First-principles data

compound  system  functional  remark  result
amorphous In-Ga-Zn oxide (In:Ga:Zn = 1:4:1)  O atom (bonded to 2 In, 1 Ga and 1 Zn; 2.78 Å from the defect) at an O vacancy (charge +2; the missing O was bonded to 3 In and 1 Ga; nearest metals In at 2.4 Å, In at 2.5 Å, In at 2.5 Å, Ga at 2.5 Å and Ga at 3.2 Å)  r²SCAN  such values missed their lab check; a learned potential made the glass; includes a lasting rearrangement of the glass  C_Q (e²qQ/h) of ¹⁷O 1.99 MHz; asymmetry ηQ of the quadrupole coupling tensor 0.72
Pt(MeCp)Me3 adsorbed on aminated monoclinic HfO2(001), with 3.8 bridging NH2 and 3.8 bridging OH per nm²  coverage 0.95 per nm², intact  r²SCAN+rVV10  the surface is metastable, as it has a lower form  shortest nonbonded H···Hf distance between adsorbate H and surface Hf 3.02 angstrom; maximum change in Pt–C bond length upon adsorption 0.040 angstrom
pristine Pd(111)  reacted O3 (split into O2 (on Pd) and O (on Pd)), at a coverage of 0.95/nm²  r²SCAN on r²SCAN+rVV10 geometries  other products may be lower  surface work function in the presence of the adsorbate 5.61 eV
bare Ru(0001) surface  band of the symmetric C-H stretch of CH3 bonded to three Ru (one mode per cell) at the reacting site after the step GaMe3 → GaMe2* + Me*, cell covering 1.0 square nanometres  r²SCAN+rVV10  such values missed their lab check in r2SCAN+rVV10; the product may have lower forms  ν̃_harm 2772 cm⁻¹; anharmonic wavenumber ν̃_anh (Morse approximation) 2629 cm⁻¹; harmonic frequency with H replaced by D 1989 cm⁻¹